DFT results

amorphous In-Ga-Zn-O (In:Ga:Zn = 5:1:3), O atom (bonded to 1 In, 1 Ga and 2 Zn at 1.93 to 2.17 Å), quenched sample no. 4, free of defects by LAK on r2SCAN geometries (remark: such values missed their lab check; a learned potential made the glass) => ¹⁷O QCC (C_Q) 1.96 MHz
polar orthorhombic (Pca21) ZrO2 with Lu on 6.25% of the cation sites and Ta on 6.25% of the cation sites, σ = 0, one Zr28Lu2Ta2O64 SQS supercell, coherent polarization reversal with polar/spacer layer exchange by r2SCAN meta-GGA (remark: not checked against measurements) => energy difference between the reversed and initial states at fixed dopant positions -1.3 meV per formula unit, ½ΔP on switching, c-axis component 51.6 μC/cm²
β-trisilicon tetranitride in P63/m, #176, Ta(i), charge +3, spin 1, about S6 symmetry, nucleus: Ta with 6 N at 2.34 Å, part of the defect and with the most spin by HSE06 hybrid DFT (remark: transition-metal guests' couplings missed their lab check; much of the isotropic part may be the PAW potential's error; the PAW potential made test molecules' isotropic parts too large; the orbital term is left out, and may be large; the isotropic part lacks core polarization; in a test radical the isotropic part was over 25% off the all-electron value) => isotropic hyperfine coupling constant of ¹⁸¹Ta -435 MHz
4H-carborundum, Si(i), 4H polytype, charge +3, spin 1/2, about C3v symmetry, nucleus: C with 4 Si at 1.88 to 1.90 Å, 4.47 Å from the atom with the most spin by r2SCAN on HSE06 geometries (remark: this charge is never the stable one) => local spin population from Voronoi analysis 0.002 electrons